DFT results

formula, space group, case, method, calculated VBM–CBM gap [eV]
C20H20S2, #2, -, HISS, 3.63
Cd6Rh2Pt, #164, -, DFT (LDA), 0.00
Ru4Si3Ge, R3, +2.4% uniaxial strain along [1-100], TASK, 0.15
La2NP, P4/nmm, -, DFT (PBEsol), 0.00
La2YNi9, #166, -, hybrid DFT (HSE06), 0.00
YScN2, C2/m, -3% uniaxial strain along [010], hybrid DFT (HSE06), 0.88
In6WO12, R-3, "+3.6% uniaxial strain along [0001], other dimensions held", TPSS, 1.69
Fe3NiSi4, #146, -, PBEsol+SOC, 0.00